indium dopant replacing silicon at site 1 of atomic plane 4 (coordinated by 4 Si) at the interface between silicon and amorphous Pt0.50Si0.50, sample 1 by HSE06+SOC -> segregation energy from the bulk -0.253 eV, shift of the electron barrier -0.0111 eV
wide sample 6 of Si0.5Ge0.5 contacted by amorphous Ti0.50(Si,Ge)0.50 with B substituted for Si at site 3 of plane 3 (coordination: 4 Si) by PET-MAD (a learned potential, unrelaxed) -> segregation energy from the bulk 0.0977 eV
B for Si in plane 5 (site 1, with 4 Si as neighbours) at a contact of amorphous Ti0.50Si0.50 on Si, sample 1 by a tunnelling model on r2SCAN (our DFT code, on VASP's structure) -> log10 of the contact resistivity in Ω cm² -9.34
oxygen adsorbed on a single atomic layer of lithium on molybdenum (110) by PET-MAD (a learned potential) -> O adsorption energy at 1/4 ML -5.92 eV, O adsorption energy from 1/4 to 1/2 ML -5.59 eV, O adsorption energy from 1/2 to 1 ML -4.56 eV, upright O vibration at 1/4 ML 357 cm⁻¹
S-on-Si defect in atomic layer 4 (site 8, next to 4 Si atoms) of the Si/amorphous Ti0.50Si0.50 junction, wide sample 9 by HSE06 (VASP, unrelaxed) -> segregation energy from the bulk -0.4 eV, shift of the electron barrier -0.662 eV
Cu Σ3(112) with C_i at GB site 1 by LDA (Quantum ESPRESSO, on a learned potential's structure, mesh ang: 48) -> segregation energy per defect -0.401 eV, boundary energy 0.302 J/m²
Si⁰ → Si²⁺ → O hop of N in Si(001)/SiO2 interface model B (entry 35, d_Si-Si = 2.42 Å, θ_Si-O-Si = 145°, strain ε = +2.0%) by PET-MAD (a learned potential) -> energy change in the hop 4.02 eV, migration barrier 4.58 eV
As for Si in the film (site 8, with 3 Ti, 1 Ge and 1 Si as neighbours) at a contact of amorphous Ti0.50(Si,Ge)0.50 on Si0.5Ge0.5, sample 7 by HSE06+SOC -> segregation energy from the bulk -1.42 eV, shift of the electron barrier -0.107 eV
Be hopping along O-Si⁴⁺-O in amorphous SiO2, model A (around 80: Si-O-Si 138° and 171°) by r2SCAN (CP2K, on a learned potential's structure, mesh: 2) -> formation energy relative to the atom in crystalline Si 0.192 eV, energy change in the hop -0.120 eV
Ga in a void of the film (site 1, with 4 Ti, 2 Ge and 2 Si as neighbours) at a contact of amorphous Ti0.50(Si,Ge)0.50 on Si0.5Ge0.5, wide sample 4 by PET-MAD (a learned potential, unrelaxed) -> segregation energy from the bulk 1.45 eV
Σ19(331) grain boundary in Cu with B in hole 1 and H in hole 2 by r2SCAN -> segregation energy per defect -0.622 eV, boundary energy -0.516 J/m², excess volume 0.635 Å, specific resistance 0.561 fΩ m²
a (20-21) grain boundary in Ru with F in hole 1 and C in hole 3 by PET-MAD (a learned potential) -> segregation energy per defect -1.24 eV, excess volume 0.659 Å
As migration along Se–O–Si⁴⁺ (Se on a Si³⁺ site) at the Si(110)/SiO2 interface (model A, across bridge 6, Si–O–Si angle 131°) by HSE06 -> formation energy relative to the atom in crystalline Si 0.852 eV, energy change in the hop -1.22 eV, migration barrier 0 eV
P impurity occupying the Si site with 2 Ge and 2 Si neighbours on the film side of the interface between Si0.5Ge0.5 and amorphous Ti0.50(Si,Ge)0.50 (site 1, sample 11) by r2SCAN (VASP, relaxed) -> segregation energy from the bulk -1.02 eV, shift of the electron barrier -0.112 eV, volume added by the dopant -1.15 Å³
antimony dopant replacing silicon at site 1 of atomic plane 1 (coordinated by 4 Si) at the interface between silicon and amorphous Ti0.50Si0.50, sample 22 by PET-MAD (a learned potential, unrelaxed) -> segregation energy from the bulk 0.0132 eV
a Σ13(320) grain boundary in Mo, second form by LDA (CP2K, on a learned potential's structure) -> specific resistance 0.6312 fΩ m²
substitutional sulfur impurity at the amorphous-Ti0.50Ge0.50-on-Ge contact (sample 1, atomic plane 2, Ge site 3, first shell of 1 Ti and 4 Ge) by a tunnelling model on r2SCAN (VASP, relaxed) -> log10 of the contact resistivity in Ω cm² -9.52
Se in a void on the film side of the a-Ti0.50Si0.50/Si interface (wide sample 2, site 2, coordinated by 3 Ti and 7 Si) by HSE06+SOC -> segregation energy from the bulk -2.36 eV, shift of the electron barrier -0.0317 eV
Σ13(134) grain boundary in Ir with H at interstitial sites 2 and 3, S at the roomy substitutional site and Si at the tight substitutional site by r2SCAN (our DFT code, on a learned potential's structure) -> specific resistance 1.022 fΩ m²
O_ads on Pd(111) covered with one monolayer of Be (strain = -1%) by PET-MAD (a learned potential) -> O adsorption energy at 1/4 ML -6.80 eV, O adsorption energy from 1/4 to 1/2 ML -6.26 eV, O adsorption energy from 1/2 to 1 ML -6.16 eV, upright O vibration at 1/4 ML 547 cm⁻¹
HF + F2(H3SiO)Si-OSiF3 reaction by OrbMol (a learned potential, on PBE0 structures) -> barrier 1.000 eV, reaction energy -0.169 eV
a Σ5(310) grain boundary in Mo with C in hole 1 and O in hole 3 and C for its tight atom by PET-MAD (a learned potential) -> segregation energy per defect -1.71 eV, excess volume 1.27 Å
O-covered Al–Re–Al(111) surface by the mean of r2SCAN and BEEF-vdW -> O adsorption energy at 1/4 ML -4.35 eV, O adsorption energy from 1/4 to 1/2 ML -4.34 eV, O adsorption energy from 1/2 to 1 ML -5.28 eV, upright O vibration at 1/4 ML 456 cm⁻¹, energy of swapping the top two layers under oxygen 1.4 eV/atom
Si hopping along Si¹⁺-O-Si²⁺ at a Si(111)/SiO2 interface, model A (across 10: Si-O-Si 135°) by PET-MAD (a learned potential) -> formation energy relative to the atom in crystalline Si 1.59 eV, migration barrier 0.955 eV